| formula | symmetry | method | remark | energy relative to the composition-weighted average of Ca2ZnN2 and Ba2ZnN2 in their I4/mmm forms [meV/atom] |
|---|---|---|---|---|
| BaCaZnN2 | Cmcm | GGA-PBE | doubtful: the cell and its end members may not have kept one structure | 83.58 |